{"formula": "amorphous SiO2 with 4.1 F per nm²", "case": "etch step (*O)SiF3 + FNO(g) → *ONO + SiF4(g) (FNO breaking the last Si-O back bond; once the site has reacted with 2 HF), at the Si that starts bonded to F at 1.56, F at 1.57, F at 1.57 and O at 1.60 Å, whose 1.60 Å bond breaks, 1.45 nm² cell", "xc": "HSE06-D3(BJ)//r2SCAN+rVV10", "remark": "one edge is a state of the slab's back; one patch of a glass that a learned potential made; one site of one small amorphous model; the surface is metastable, as it has a lower form", "calculated band gap of the thin slab before the reaction step, including surface states [eV]": 7.71, "HOMO level of the slab before the etch step (E_vac = 0) [eV]": -9.67, "lowest unoccupied level of the slab relative to the vacuum level before reaction [eV]": -1.96, "calculated electronic band gap of the thin slab model at the end of the step, including surface states, with any evolved gas removed [eV]": 4.95, "slab HOMO energy vs. vacuum after reaction, with any gas-phase product removed [eV]": -8.48, "lowest unoccupied eigenvalue of the reacted slab, referenced to the vacuum level, with no gas-phase products present [eV]": -3.54}